First-principles data

When Fe₂PtAl₃ [P4/mmm] (-2% uniaxial strain along [100]) is calculated with r2SCAN+rVV10, the magnetization M is 0.1 μB per atom.